Simulation summary

spinel-structured ZnGa2O4(001)–Ni(001) interface by r²SCAN+rVV10 -> interfacial spacing d 1.60 angstrom
TiO2-terminated cubic perovskite-structured SrTiO3(001)–TiAl(101) interface by r²SCAN+rVV10 -> interfacial spacing d 1.40 angstrom